DFT results

- Si(111) covered with hydrogen except at the reacting site, band of the bend of SiH bonded to three Si (2 modes per cell) at the reacting site after the step SiH4(g) → SiH3* + H* (at two neighbouring top atoms (bare Si and bare Si)), 1.2 nm² cell: GGA-PBEsol (remark: not checked against measurements; the product may have lower forms) integrated IR absorption intensity per cell, polarised along the surface normal 0.1 km/mol
- OH-terminated α-cristobalite SiO2(101) with 4.9 single Si-OH groups per nm², band of the bend of OH bonded to Si (mixed with the motion of the slab's own bonds; the lower in wavenumber of 2 such; one mode per cell) at the reacting site before the step O-SiH2I* + H2O → O-SiH2(OH)* + HI (earlier: SiH2I2 binds at O-H and loses I as HI), 1.6 nm² cell: GGA-PBEsol (remark: not checked against measurements; less sure, as it couples to atoms that were held) integrated IR absorption intensity per cell, polarised along the surface normal 3.4 km/mol